Calculated properties

| Formula | Symmetry | Case | Functional | Remark | Result |
|---|---|---|---|---|---|
| ordered Si0.5Ge2.5N4 | Pm | - | GGA-PBEsol | doubtful | energy of formation -0.3 eV/atom |
| baddeleyite-type TaNO(001) surface | - | 5.1 Å thin film | GGA-PBEsol | - | surface energy 1.7 J/m2 |
| AlInB3N5 | Cm | - | GGA-PBEsol | - | density 4.946 g/cm³; mean distance to the nearest neighbour 1.664 Å; lattice constant a 14.60 Å; lattice constant b 2.801 Å; lattice constant c 4.176 Å; β of the conventional cell 106.2 ° |
| hcp Ag | P63/mmc | - | DFT-LDA | - | density of states within about 0.4 eV of the Fermi level 0.283 states/eV per atom |